First-principles data

| formula | symmetry | case | method | remark | result |
|---|---|---|---|---|---|
| TlBC4N4 | C2/c | P substituting for C, 1 in 16 | optB88-vdW | doubtful: it includes the strain energy of another functional's geometry | ΔE_sub 1.79 eV |
| sudovikovite (PtSe₂) | - | - | SCAN+rVV10 | - | average DOS within approximately ±0.4 eV of the Fermi level 0.133 states/eV per atom |
| Sc₄Ir₂CuAgAl₈ | Cm | - | r²SCAN | - | mean nearest-neighbour (NN) distance of copper for a coordination number of 9 2.615 angstrom; mean nearest-neighbour (NN) distance of silver for a coordination number of 9 2.721 angstrom |
| Li₉Si₂Ge | Immm | - | optPBE-vdW | - | formation energy -0.28 eV per atom |
| V₅Cr | P6₃/mmc | - | r²SCAN | - | lattice parameter a 4.953 angstrom; cell length c 7.511 angstrom |
| LaPd₄ZnAl₂ | R-3m | neutral antisite La on the Al sublattice (LaAl), pure-element reservoirs, 32-atom supercell | GGA-PBEsol | - | defect formation enthalpy ΔH_f 1.10 eV |
| Ni3Sn2In | Cmcm | - | GGA-PBEsol | - | formation energy -0.24 eV per atom |
| Au₆Ag₂Zn₃ | C2/m | substitutional Mg on the Ag site (MgAg), 1 of 6 replaced | PET-MAD-S 1.6 (machine-learned potential) | - | ΔE_sub -1.22 eV |
| Ga₇AlSe₅S₃ | P3m1 | neutral antisite S on the Se sublattice (SSe) (site 5 of 5), pure-element reservoirs, 48-atom supercell | r2SCAN+D3(BJ) | - | defect formation enthalpy ΔH_f -0.33 eV |
| Zr₂TaSe₆ | - | neutral antisite Ta on the Zr sublattice (TaZr) in a sheet, 36-atom supercell | LDA | - | average DOS within approximately ±0.4 eV of the Fermi level 0.411 states/eV per atom |
| (100)-oriented Fe₃Al surface | I4/mmm | 4.0 Å thick layer | HISS | doubtful: the run may have ended in a false, metastable or unconverged electronic or spin state | work function φ 4.54 eV |
| Hf4FeZn3 | P4/mmm | - | PBEsol+DMFT | - | maximum long-time d-shell magnetic moment in the paramagnetic phase 0.536 Bohr magnetons; largest instantaneous d-shell magnetic moment 1.746 Bohr magnetons |
| RbKAlF₅ | Pmmm | - | LC-ωPBE | - | calculated widest DOS gap near the Fermi level E_F 13.97 eV; calculated occupied-unoccupied gap 13.97 eV |
| CaLa₂SnN | P4/mmm | neutral Sn vacancy defect (VSn), pure-element reservoirs, 30-atom supercell | r²SCAN | - | defect formation enthalpy ΔH_f 4.28 eV |
| (001)-oriented Mn₅Fe₂ surface | C2/c | 9.4 Å thick layer | GGA-PBEsol | doubtful | work function φ 4.24 eV |
| BaBiSbB₂O₇ | R3 | - | r²SCAN | doubtful: the cell and its end members may not have kept one structure | alloy formation enthalpy from the R32 parent compounds BaSb₂B₂O₇ and BaBi₂B₂O₇ 0.939 meV/atom |